Calculations on the barium arsenide BaAs$_3$ in C2/m ((001) plane strained biaxially by +0.8%) with GGA-PBEsol yield a lowest Γ-point phonon frequency excluding acoustic modes (imaginary reported as negative) of 44.49 cm^-1.
Calculations on intermetallic TiVGaAl in Pmmm with HISS yield a lowest Γ-point phonon frequency excluding acoustic modes (imaginary reported as negative) of 190.1 cm^-1.